Mn3(AsO4)2 [P21/c] by the RPA on the spins' coupling (on r2SCAN+U's orbitals) → E_AFM − EFM (RPA) -14 meV per magnetic atom
YNiSi [Pnma] by r²SCAN → D_calc 5.73 g/cm³, formation energy with respect to competing phases 9 meV per atom, cohesive energy 5.31 eV atom⁻¹, Fermi-level density of states 0.55 per eV per atom